Calculated properties

formula & symmetry & case & theory & result \\
\hline
Cs3 Mo2 O8 Rb1 & P-3m1 & - & hybrid DFT (HSE06) & volume 23.4 Å³/atom \\
Cu1 H4 Ni2 O10 P2 & P21/c & - & DFT (r2SCAN) & largest atomic moment 1.68 μB; lead of parallel spins over the best other order -13 meV per magnetic atom \\
Hf1 N1 V2 & P4/nmm & - & DFT (r2SCAN) & formation energy -0.99 eV/atom \\
Li2 Mn2 O12 S3 & Fmm2 & element: Li & the removal of an element (r2SCAN+U, with a rival that only a learned potential relaxed), in part estimated by learned potentials & energy above rivals with all the Li removed 57 meV per atom; energy above rivals once emptied of Li 57 meV per atom \\